Simulation summary

| formula | symmetry | method | result |
|---|---|---|---|
| orthorhombic SrSnS3 | Pnma | HSE06 hybrid DFT | computed least direct gap 1.89 eV |
| Zn zeolitic imidazolate framework (position 2: Br, positions 4 and 5: H) | - | PBE-D4 | stiffness under even strain 9.31 GPa; static permittivity 2.18; largest sphere that fits 10.5 Å |